r2SCAN+rVV10 gives GaN:Be (layered hexagonal, planarity enforced, Be = 6.25% of cations, compensating V_N = 2.08% of N sites) (relaxed lattice parameters and positions (zero stress), one Ga45Be3N47 SQS, no configurational averaging) a volume per cation of 21.84 Å^3 and a ratio of lattice constants c/a of 1.421.
r2SCAN+rVV10 gives polar orthorhombic (Pca21) Hf0.5Zr0.5O2 with Ga on 6.25% of the cation sites and compensating vacancies on 1.56% of the O sites (clamped to the polar phase's (001) plane at +3% biaxial strain, in its own lowest orientation, one quasi-random Hf15Zr15Ga2O63 cell) a volume per cation of 34.55 Å^3 and a mean biaxial stress (tension positive) of 7.8 GPa.